DFT results

Task: estimate the r2SCAN+rVV10 result for monoclinic Te3 Tl2 (#15).
Answer: occupied Te 5p band center relative to the valence band maximum -2.27 eV